crystal & symmetry & system & theory & remark & result \\
\hline
one adsorbed zirconium atom at a step with a triangular microfacet (B type) on the (0001) surface of ruthenium & - & - & transition-state theory on r²SCAN+rVV10 with PBEsol's prefactor & this method missed its lab check on barriers; the program warned about an electronic state; the slab's magnetism may be an artefact; the prefactor is assumed, and may be tenfold off & frequency per pathway of exchange descent at the step edge at 25 °C 13 s⁻¹; frequency per pathway of exchange descent at the step edge at 100 °C 2500 s⁻¹; frequency per pathway of exchange descent at the step edge at 250 °C 990000 s⁻¹; frequency per pathway of exchange descent at the step edge at 400 °C 2.7e+07 s⁻¹ \\
amorphous In-Ga-Zn oxide (In:Ga:Zn = 2:1:3) & - & In atom (neighbours O at 2.09, 2.12, 2.17 and 2.19 Å; H at 1.80 Å; nearest metal In at 3.29 Å; 1.8 Å from the defect) at an O vacancy holding one H (charge -1; as H on metal; the missing O was bonded to 3 In and 1 Zn; nearest metals In at 2.0 Å, Zn at 2.4 Å, In at 2.4 Å, In at 2.5 Å and Zn at 2.9 Å) & HSE06 on r²SCAN geometries & such values missed their lab check, which had only other elements; a learned potential made the glass; metals trap two of the electrons, and in HSE06 such forms are almost never as stable as charge +1; includes a lasting rearrangement of the glass & indium-115 quadrupolar coupling C_Q -338 MHz; electric-field-gradient (EFG) asymmetry η 0.63 \\
an extra Ge atom in amorphous NbN & - & relaxed from the largest voids, mean over sites & RPBE on r²SCAN geometries & the same calculation in r2SCAN missed its lab check; a learned potential made the glass; the glass settled further at some sites; single hops understate the barrier to diffusion & lowest single-hop migration barrier 1.81 eV; E_sol(TS) of the lowest-barrier hop, ref. bulk Ge 3.14 eV \\
cubic BAs & F-43m, cubic & Sr incorporated on the B sublattice & DD-RSH-CAM & this method missed its lab check on levels & no-phonon line energy for hole trapping by the defect in charge state -1 0.91 eV \\
interstitial H in amorphous In-Ti oxide (In:Ti = 5:1) & - & 155-atom sample no. 2 & DD-PBE0 + transition-state theory with r²SCAN prefactors & a learned potential made the glass; the activation energy is too high, to judge by measurements on In-Ga-Zn oxides & log10 diffusion coefficient (cm²/s) of the defect with charge +1 at T = 100 °C -20.5; log10 diffusion coefficient (cm²/s) of the defect with charge +1 at T = 200 °C -16.3; log10 diffusion coefficient (cm²/s) of the defect with charge +1 at T = 300 °C -13.5; log10 diffusion coefficient (cm²/s) of the defect with charge +1 at T = 400 °C -11.5 \\
a Si dangling bond (backed by two Si and one O) with added S near the interface of HfO2/SiO2 on Si(001) & - & 0.5 Å into the Si from interface 4, the lower (001) face of Si against SiO2 & HISS & one site in one model; the site was built around H, so may be tight; a lower structure may be missing; its depth differs with its charge; not checked against measurements & passivation reaction energy (negative if exothermic) exchanging atoms with orthorhombic S8 (Fermi level at mid-gap of Si) -1.29 eV; ΔEr of passivation by H2S releasing H2 (ΔEr < 0 exothermic), EF = midgap of Si -0.79 eV \\
adsorbate-free Pt (111) facet & - & surface Pt atom (bonded to H and 9 Pt; 0.1 Å above the adsorbate-free surface's top heavy atom) beside the adsorbed product of the step OH* → O* + H* (earlier: OH is adsorbed alone), adsorbate coverage of 0.94 per nm² & r²SCAN ΔSCF on r²SCAN+rVV10 geometries & the program warned about the relaxation's electronic state; the product may have lower forms & Pt 4f7/2 core-level binding energy relative to EF (calibrated against one experimental peak) 71.61 eV; binding energy offset of the platinum 4f7/2 photoemission peak from the substrate's own peak 0.55 eV; Pt 4f7/2 BE shift from the substrate line (initial-state part only) 0.06 eV; Pt 4f7/2 core-level shift from the substrate line (final-state part only) 0.49 eV \\
α-Al2O3 & - & complex formed by Ge incorporated on the Al sublattice and Ca incorporated on the Al sublattice, charge +2, spin 1, about C1 symmetry, nucleus: Ca with 6 O at 2.07 to 2.35 Å, part of the defect, 4.13 Å from the atom with the most spin & DD-PBE0 on HSE06 geometries & the isotropic part lacks core polarization & ⁴³Ca Fermi contact coupling -12.8 MHz; anisotropic ⁴³Ca hyperfine constant b (A∥ = a + 2b) -1.65 MHz \\
low-cristobalite SiO2(101) (single-silanol coverage: 4.9 nm⁻²) & - & band of the Al-O stretch of O bonded to two Al and C (mixed with the rock of CH3 bonded to C; skeletal bend at Al bonded to C and three O; one mode per cell) at the reacting site after the step O-SiMe3* + [AlMe2(OiPr)]2 → O-Al2Me3(OiPr)2* + SiMe4 (earlier: SiMe3(NMe2) binds at O-H and loses NMe2 as HNMe2), cell covering 1.6 square nanometres & rev-vdW-DF2 & the product may have lower forms & average length of the stretching bonds 1.873 Å \\
product complex of the gas-phase ligand metathesis ScBr3 + Al(N(CH3)2)3 → Sc(N(CH3)2)Br2 + Al(N(CH3)2)2Br & - & 2S+1 = 1 & ωB97M-V//ωB97X-D3(BJ) & not checked against measurements & 298 K enthalpy referenced to the isolated reactants -256.1 kJ/mol \\
p(2×1)-O/W(110) (0.5 ML, threefold hollow) & - & surface W atom (bonded to O and 10 W, and to C of the adsorbate; 1.1 Å below the adsorbate-free surface's top heavy atom; one of 2 alike) beside reacted Mo(CO)6 (split into C5MoO5 (on O) and CO (on W)), adsorbate coverage of 0.88 per nm² & PBEsol ΔSCF on r²SCAN+rVV10 geometries & its lab check passed, but had no case like this; other products may be lower & W 4f7/2 core-level binding energy relative to EF (calibrated against one experimental peak) 31.47 eV; binding energy offset of the tungsten 4f7/2 photoemission peak from the substrate's own peak 0.08 eV \\
hexagonal La2O3 & P-3m1 & Si on La's site next to interstitial O, charge +2, spin 1/2, about Cs symmetry, nucleus: O with 1 O at 1.32 Å and 5 La at 2.58 to 3.20 Å, 1.32 Å from the atom with the most spin & HSE06 hybrid DFT & - & isotropic ¹⁷O hyperfine constant A_iso -32.6 MHz; uniaxial hyperfine constant b of the oxygen-17 nucleus (A∥ = a + 2b) -64.1 MHz; oxygen-17 quadrupole coupling constant (QCC) -14.2 MHz; EFG asymmetry (Vxx − Vyy)/Vzz 0.87; atomic spin population (Voronoi partitioning) 0.353 electrons; spin-up minus spin-down s occupation in the atom's PAW sphere 0.006 electrons \\
HF2⁻-driven scission of the Si–P bond of Si(OH)3–PH2, a cluster model of P-doped silicon, in aqueous solution & - & 1 M etchant, 3 more waters treated explicitly, associative channel & LC-ωPBE-D3(BJ)/SMD//B3LYP-D4 & this method missed its lab check; the change with temperature is unreliable & common logarithm of the transition-state theory (TST) rate per bond per second in 1 molar etchant at 80 °C 3.3 \\
Ni(111) surface, no adsorbates or surface termination groups & - & reaction N2H4 → NH2* + NH2* (dissociative adsorption), cell cross-section 0.83 nm² parallel to the surface & rev-vdW-DF2//r²SCAN+rVV10 & not checked against measurements & E_ads of the unreacted molecule (negative = bound) -1.24 eV; reaction energy relative to the separated reactants -2.63 eV \\
non-crystalline Ga-Zn oxide of metal composition Ga:Zn = 1:2 & - & O atom (bonded to 4 Zn; 3.37 Å from the defect) at an O vacancy with one H 3.9 Å away (charge -1; as H on metal; the missing O was bonded to 4 Zn; the metals nearest to the vacant site are Zn at 1.6 Å, Zn at 1.8 Å, Zn at 1.9 Å, Zn at 2.1 Å and Zn at 2.9 Å) & r2SCAN meta-GGA & such values missed their lab check; a learned potential made the glass; it may ionize in a larger cell; metals trap two of the electrons, and in HSE06 such forms are almost never as stable as charge +1 & C_Q(¹⁷O) -2.57 MHz; electric-field-gradient (EFG) asymmetry η 0.07 \\
substitutional scandium impurity at the Σ5 (310)[001] symmetric tilt grain boundary in face-centered cubic copper & - & one Sc atom per 0.20 nm² of GB area, tension normal to the GB at 0 K, lateral lattice parameters fixed, 40-site bicrystal, minimum width 3.6 Å, GB spacing 12 Å & r2SCAN meta-GGA & - & mean lateral stress at the peak normal stress (tension positive) 11.9 GPa; shear stress acting on the interface plane at the normal-stress maximum 0.0 GPa \\
extra nickel atom in phosphosilicate glass with a 1:8 P-to-Si ratio & - & q = 0, mean over supercells & r2SCAN meta-GGA & not checked against measurements; the glass is a bond-switching model; an electronic state is unsure & effective migration barrier over 10 Å, measured from the lowest site 2.06 eV \\
intermediate IM2 in the attack of H3PO4 on YF2(H2O)-OY(OH)2(H2O) (a molecular model of Y2O3) leading to Y–O cleavage in water & - & 3 further explicit waters, etchant at 1 mol/L, a path on which the metal first binds the new group; at this point: with the bond whole and a new group other than water on the metal & ωB97M-V/SMD//B3LYP-D4 & - & WBI of the Y–O bond to the leaving group 0.40; IAO net charge q(Y) of the central atom 1.38 e; IAO-derived partial atomic charge on the O being displaced -0.84 e \\
F_O in amorphous In-Zn oxide (In:Zn = 2:1) & - & O site, d(O–In) = 2.11, 2.14, 2.16 Å and d(O–Zn) = 2.39 Å in the defect-free cell & HSE06 hybrid DFT & a learned potential made the glass; not checked against measurements; one site in one model & Fermi level, counted upwards from the conduction band minimum, at which the ion takes two electrons and parts into a neutral O vacancy and a distant ion (charge +1) 1.37 eV \\
GaN(10-10), with one NH2 on each top Ga and one H on each top N & - & band of the Ga-N stretch of NH2 bonded to Ga and Hf (mixed with the Ga-N stretch of NH bonded to Ga and Hf; Hf-N stretch of NH bonded to Ga and Hf; one mode per cell) at the reacting site after the step N-H* + HfCl4 → N-HfCl3* + HCl, 1.0 nm² cell & rev-vdW-DF2 & the product may have lower forms & harmonic vibrational frequency 510 cm⁻¹ \\
tantalum carbide (TaC) & Fm-3m, cubic & P at a vacancy trap on the Ta sublattice, P coordinated by 3 C & r2SCAN meta-GGA & rough, from a coarse k-mesh & defect relaxation volume -0.5 Å³ \\
wurtzite AlN & - & As incorporated on the Al sublattice, net magnetization 1 μB (q = -3), 0 μB (q = -4) & DD-r²SCAN & one charge is never the lowest (negative U); an unsure charge correction & generalised configuration coordinate offset ΔQ between the -3 and -4 charge states 1.74 amu^½ Å; maximum atomic displacement between charge states -3 and -4 0.21 Å \\
elementary step HCOOH* → CHOH* + O* on (CH3)3CN-covered Mo(110) with 1.7 preadsorbed (CH3)3CN per nm² & - & 1.75 nm² of surface per periodic cell & rev-vdW-DF2 & this method missed its lab check on clean surfaces' barriers; any barrier to entering the layer is left out & TS energy vs. gas-phase reactant -1.33 eV \\
HI(ads) → H(ads) + I(ads) over Ir(111) at 7.8 nm⁻² CO precoverage & - & 1.03 nm² of surface per periodic cell & harmonic transition-state theory on rev-vdW-DF2 & this method missed its lab check on clean surfaces' barriers; the layer rearranges into a higher form than its reference, and a lower one may exist; the saddle is mainly another motion than the bond's breaking & log10 of the backward rate constant in site⁻¹ s⁻¹ at 300 °C and unit coverages -0.9 \\
reaction Zr(CH3O)(MeCp)* → Zr(CH3O)* + (MeCp)* on Si-terminated ZrSi2(021) (axes c < a < b) & - & - & rev-vdW-DF2 & close to its periodic image, so may depend on the cell's size; the barrier may be too low, as DFT didn't follow the whole path; a much lower path may exist & stretched Zr-C bond length in the TS geometry (bond breaking) 3.60 Å; modulus of the imaginary harmonic frequency of the transition structure on a rigid slab 35 cm⁻¹; net atomic Bader charges summed over the adsorbate in the transition state 0.59 e; ZPE correction to Ea,fwd -0.07 eV \\
gas-phase DEA of Rh(CO)(NH3) to CO + Rh(NH3)⁻, the anion being a loosely bound complex of its pieces & - & - & CCSD(T)//ωB97X-D3(BJ) & not checked against measurements & thermochemical threshold at 0 K 2.22 eV \\
β-Ga2O3 & - & complex formed by a vacant O site and Be incorporated on the Ga sublattice, Ga site with 4 O neighbours at a mean 1.84 Å and O site with 3 Ga neighbours at a mean 1.91 Å, magnetic moment 1 μ_B at q = 0 and 0 μ_B at q = -1, metastable configuration at q = -1 & HSE06 hybrid DFT & one charge is never the lowest (negative U); from an extrapolated curve; such barriers missed their lab check, and real ones can be far lower & non-radiative electron-capture barrier by Marcus theory, starting from charge state 0 0.21 eV \\
free-standing (111) slab of polar orthorhombic (Pca21) Hf0.5Zr0.5O2 with 6 cation layers & - & c-axis polar, Hf and Zr planes alternating, (1×2) cell, 2 OH⁻ adsorbed at the positive polar face and 2 H⁺ at the negative polar face, 2 Y substituted for Hf and 1 O vacancy in each 91 Å² cell, dopants in the first cation layer of the negative polar face & r²SCAN+rVV10 & not checked against measurements; includes a lasting rearrangement of the host; sensitive to the arrangement of H & ΔE_vac(doped) − ΔE_vac(undoped) with ΔE_vac taken as positive minus negative polar face 0.52 eV \\
Si(100)-2×1 with the dangling bond of every dimer atom saturated by one Cl & - & etch step (*Ge)(*Si)SiCl2 + Cl(g) → (*Ge)SiCl3 + *Si• (Cl• breaking the Si-Si back bond; once the site has reacted with 1 Cl2; Ge in place of one of the site's Si neighbours), computational cell spanning 1.18 nm² in the surface plane & rev-vdW-DF2//r²SCAN+rVV10 & not checked against measurements; includes the strain of a crowded layer; other bonds change too; without the halogen atom's spin-orbit coupling & reaction energy from separated reactants to product -2.03 eV \\
4H-SiC & P63mc, hexagonal & complex formed by interstitial H and Ti incorporated on the Si sublattice, 4H polytype, charge +1, on the Si site with 4 C at 1.88 to 1.89 Å, atom: C with 1 H at 1.08 Å and 3 Si at 1.87 Å, 1.1 Å from the defect & r²SCAN ΔSCF & such values missed their lab check & C 1s initial-state CLS vs. the equivalent site in defect-free bulk 0.69 eV; final-state relaxation contribution to the C 1s BE shift from the perfect-lattice value at the same site 0.14 eV \\
the gas-phase protolysis MoHCp2(OH) + H2O → MoCp2(OH)2 + H2 & - & - & ωB97X-D3(BJ) & - & R_Mo–H (reacting bond in reactant 1) 1.66 Å; Mayer bond index for the Mo-H bond that reacts in the first reactant 0.84; q(Mo) (Hirshfeld, reactant 1) 0.49 e; R_H–O (reacting bond in reactant 2) 0.96 Å; Mayer bond order of the second reactant's reacting hydrogen–oxygen bond 1.00 \\
interstitial C near the interface of amorphous Al2O3 on amorphous InGaZn4O7 & - & 5.7 Å into the amorphous InGaZn4O7 from interface 2, bonded to 3 O at charge +4, bonded to 1 In + 2 O at charge +2 & r2SCAN meta-GGA & one site in one model; one charge is only metastable; includes a wider rearrangement of the stack; not converged with the cell's size; an unsure charge correction; its depth differs with its charge; the same calculation in HSE06 missed its lab check & (+4/+3) charge transition level above the a-InGaZn4O7 VBM 3.32 eV \\